Calculated properties

At the RPBE//r2SCAN+rVV10 level, the reaction O-SiH2(NHtBu)* → O-SiH2(NH2)* + Me2C=CH2 (alkene elimination; following O-H* + SiH2(NHtBu)2 → O-SiH2(NHtBu)* + tBuNH2; the grafted Si is bonded to one O of the surface) on α-cristobalite SiO₂(101) with 4.9 single Si-OH groups per nm² (1.63 nm² cell) (remark: not checked against measurements) shows an energy barrier of 1.83 eV and a reverse reaction barrier relative to the adsorbed product state of 1.37 eV. At the HSE06-D3(BJ)//r2SCAN+rVV10 level, the reaction O-H* + SiCl4 → O-SiCl3* + HCl (first ligand exchange) on Si(100)-(2×1), with one OH and one H on each dimer, and every OH on the same side of the row (1.18 nm² cell) (remark: r2SCAN+rVV10 missed its lab check on barriers) shows an Ea (from the adsorbed state) of 0.56 eV, a ΔETS (vs. separated reactants) of 0.13 eV, a reverse barrier height measured from the adsorbed product state of 0.97 eV and an overall Ea (max. rise from any state to a later state, incl. desorption) of 0.56 eV.